Crystal, Space group, System, Theory, Substitution energy [eV]
FeBi2, I4/mcm, "Cd substituting for Bi, 1 in 16", GGA-PBEsol, -0.20